Calculated properties

| Compound | Symmetry | System | Method | Remark | Result |
|---|---|---|---|---|---|
| a-InGaZnO4 cooled at a rate of 3 × 10¹² K/s | - | O atom (neighbours Ga at 1.82 Å (which has 4 O), Zn at 1.92 Å (4 O), In at 2.10 Å (4 O); 2.59 Å from the defect) at an O vacancy holding one H (charge -1; as H on metal; the missing O was bonded to 2 In, 1 Ga and 1 Zn; nearest metals In at 1.3 Å, In at 2.1 Å, Ga at 2.3 Å, Zn at 2.7 Å and Ga at 3.4 Å) | HSE06 on r2SCAN geometries | such values missed their lab check; a learned potential made the glass; metals trap two of the electrons, and in HSE06 such forms are almost never as stable as charge +1 | oxygen-17 quadrupolar coupling C_Q 4.96 MHz; quadrupolar asymmetry 0.47 |
| Cu | Fm-3m, cubic | lanthanum on the copper sublattice at the γus configuration for (110) slip by 1/2[1-10] | r²SCAN | - | QTAIM charge of La in the site adjacent to the fault plane 1.23 e; distance between lanthanum and its closest atom, for La on the site nearest the fault plane 2.583 Å; Q_Bader(La), far from the fault 1.10 e; dNN(La) far from the fault 2.689 Å; relaxation volume far from the fault 22.1 Å³ |
| methylated a-SiO2 representing SiOCH, with surface densities of 2.8 nm⁻² for Si-CH3 and 1.4 nm⁻² for OH | - | reaction SiMe3(NHSiMe3) → hmds* + H* (by N-H scission, opening one of the surface's Si-O bonds; SiMe3(NHSiMe3) = hexamethyldisilazane), 1.45 nm² cell, gas at 10 Pa | transition-state theory on ωB97M-V//r2SCAN+rVV10 | r2SCAN+rVV10 missed its lab check on sticking probabilities; a higher saddle may lie on the way; one patch of a glass that a learned potential made; the product can fall back, so it assumes a further step that takes 1 s; the saddle may be that of another motion; the slab may have a lower form; with estimated vibrations | log10 of the site-normalised net rate (s⁻¹) at 150 °C, parallel reactions not considered -27.9; log10 of the site-normalised net rate (s⁻¹) at 250 °C, parallel reactions not considered -25.7; log10 of the site-normalised net rate (s⁻¹) at 350 °C, parallel reactions not considered -24.2; log10 of the site-normalised net rate (s⁻¹) at 450 °C, parallel reactions not considered -23.1 |
| AlN | P63mc, hexagonal | wurtzite structure, in compression along [10-10], other stresses relaxed | r²SCAN | - | σ_true (compression positive) at compressive strain ε = 0.8% 2.82 GPa; σ_true (compression positive) at compressive strain ε = 2% 7.01 GPa; σ_true (compression positive) at compressive strain ε = 4% 13.9 GPa; σ_true (compression positive) at compressive strain ε = 6% 20.5 GPa; σ_true (compression positive) at compressive strain ε = 8% 26.2 GPa; σ_true (compression positive) at compressive strain ε = 10% 31.0 GPa |